Computed values

Compound & Symmetry & Case & Theory & DOS within ~0.4 eV of E$_{F}$ [states/eV per atom] \\
\hline
Ru$_{4}$SiGe & P2$_{1}$/c & 2/2 superlattice & r²SCAN & 0.773 \\